Computed values

RuHCl6 [No. 12], at 2 GPa | HSE06 | calculated VBM–CBM gap: 1.4 eV
Nb2W3C2N3 [No. 156] | SOGGA11 | density of states within about 0.2 eV of the Fermi energy: 0.197 states/eV per atom
Mg3Hf2TiIr3Ga3 [No. 44], +3.6% biaxial strain in the (001) plane, other dimensions held | vdW-DF2 | strain energy: 29.52 meV atom⁻¹ | half-trace of the in-plane stress tensor (compression negative): 7.115 GPa
TaCdI4 [C2/m] | rVV10 (remark: doubtful: two programs disagree under rVV10) | volume per atom: 35 Å3/atom
ZrSn3O8 [No. 47] | r²SCAN | volume per atom: 12 Å3/atom
Hf3ZrCN3 [Pmm2] | PBEsol (remark: without LO-TO splitting) | top zone-centre optical mode: 613 cm-1
Mg3TiPd4 [No. 123] | BLYP (remark: doubtful: it includes the strain energy of another functional's geometry) | formation energy: -0.7 eV per atom
KInMoWO8 [No. 156] | r²SCAN | average high-frequency dielectric constant: 2.884 | isotropically averaged refractive index n(λ → ∞): 1.698 | birefringence n_∥ − n_⊥ relative to the optic axis: -0.046
PbZn3Se2Te2 [No. 38] | PET-MAD-S 1.6 (machine-learned potential) | bulk modulus B: 42 GPa
Hf2ZrMoN4 [Pmmm] | PBEsol | volume per atom: 11 Å3/atom
Cu2HgGeSe2Te2 [No. 42], -1.6% biaxial strain in the (010) plane | r²SCAN | volume per atom: 25 Å3/atom
stannite Ag2ZnSnS4 | PBEsol | volume per atom: 22 Å3/atom
Sn4SSeTe2 [No. 160], +3.6% biaxial strain in the (11-20) plane | revPBE0 | volume per atom: 32 Å3/atom
YCoZnAl2 [I4mm] | HSE06 | formation energy: -0.3 eV per atom
MoPt5 [No. 65], on the lattice of FePt5 | r²SCAN | lowest optical phonon frequency at Γ (imaginary shown as negative): 100.1 cm-1
RbNaLi2Se2 [No. 99], on the lattice of RbNaLi2S2 | HSE06 | calculated VBM–CBM gap: 3.1 eV